La4Ni2Cu (space group #9) / r²SCAN / 5d-projected electron count per La site in the occupied bands 2.4 / DOS-weighted average of E − E_F over occupied La 5d states -1.69 eV / 4f-projected electron count per La site in the occupied bands 0.2 / DOS-weighted average of E − E_F over occupied La 4f states -1.51 eV / 3d-projected electron count per Ni site in the occupied bands 8.8 / DOS-weighted average of E − E_F over occupied Ni 3d states -2.08 eV
Ta2Ga5 (space group #127) / r²SCAN / ⟨ε_2^inter⟩ (800–2500 nm) 39
1T'-TaTe2 (space group C2/m) / r2SCAN+rVV10 (remark: metallic, and in good metals electrons carry most of the heat) / B/G 1.56 / v_l 2.89 km/s / transverse sound velocity 1.70 km/s / average speed of sound 1.88 km/s / characteristic Debye temperature Θ 188 K / minimal lattice thermal conductivity (k_min) 0.39 W/(m K)
Ti2Ta6W (space group P-3m1) / r²SCAN / 3d-projected electron count per Ti site in the occupied bands 2.8 / DOS-weighted average of E − E_F over occupied Ti 3d states -1.24 eV / 5d-projected electron count per Ta site in the occupied bands 4.1 / DOS-weighted average of E − E_F over occupied Ta 5d states -1.74 eV / 5d-projected electron count per W site in the occupied bands 5.1 / DOS-weighted average of E − E_F over occupied W 5d states -1.93 eV